Simulation summary

Task: estimate the r2SCAN meta-GGA result for Hf3TaFe8 (R3m, no. 160).
Answer: states at the Fermi level 0.50 per eV per atom

Q: What does r2SCAN meta-GGA give for Mg3TiIr4 (P4/mmm)?
A: The nearest neighbours (Mg–Ir) is 2.65 Å and the nearest neighbours (Ti–Ir) is 2.65 Å.

Q: What does r2SCAN meta-GGA give for Sc4PdIn12 (Im-3m)?
A: The field gradient Vzz (Sc) is 1.79 ×10²¹ V/m², the field gradient's asymmetry (Sc) is 0.00, the quadrupole coupling size (Sc) is 9.51 MHz, the highest NQR line (Sc) is 2.04 MHz and the field gradient Vzz (Pd) is 0.00 ×10²¹ V/m².

Q: What does r2SCAN meta-GGA give for Ca3RhPd (Fmmm, no. 69)?
A: The field gradient Vzz (Rh) is -11.3 ×10²¹ V/m², the field gradient's asymmetry (Rh) is 0.63, the field gradient Vzz (Pd) is 4.75 ×10²¹ V/m², the field gradient's asymmetry (Pd) is 0.92, the quadrupole coupling size (Pd) is 75.8 MHz and the highest NQR line (Pd) is 20.3 MHz.

Task: estimate the r2SCAN+U shifted to the HSE06 gap result for NiSeO4 (Cmcm).
Answer: refractive index at long wavelengths 1.87, electronic permittivity 3.49, refractive index at 589 nm 1.90, birefringence at long wavelengths 0.038, birefringence at 589 nm 0.037 and Abbe number 39

Task: estimate the r2SCAN+U result for TlBe2VF8 (R-3).
Answer: energy above hull 17 meV/atom, density 4.35 g/cm³ and formation energy with spin-orbit coupling -3.138 eV/atom

Q: What does r2SCAN+rVV10 give for In3AsTeSe2 (Cm, no. 8)?
A: The band centre from the valence band top (filled shells, As 4p) is -2.65 eV, the electrons per atom (filled shells, Te 5s) is 1.7, the band centre from the valence band top (filled shells, Te 5s) is -10.93 eV, the electrons per atom (filled shells, Te 5p) is 4.2, the band centre from the valence band top (filled shells, Te 5p) is -2.46 eV and the electrons per atom (filled shells, Se 4p) is 4.5.

Task: estimate the r2SCAN meta-GGA result for BaPt2ZnSn (I-4m2, no. 119).
Answer: volume 23 Å³/atom